Calculated properties

According to rSCAN, RuNi₃CuAl₅ (space group P4mm, tetragonal) (shear strain of +3.6% between the [100] and [001] directions) has a computed E_gap of 0.0 eV.
At the WC level, PdTe2 (space group P-3m1) (-3% biaxial strain in the (0001) plane, other dimensions held) shows an electronic DOS in a window of about ±0.2 eV centered on the Fermi energy of 0.470 states/eV per atom.
At the MACE-MPA-0 (machine-learned potential) level, MoRuN₂ (space group P-3m1, trigonal) shows a θ_D from the mean sound velocity of 539.5 K.
At the BLYP+D3 level, Ga3AlN4 (space group P3m1) (+0.5% biaxial strain in the (10-10) plane) shows a directionally averaged hole effective mass (harmonic mean) of 0.528 m0.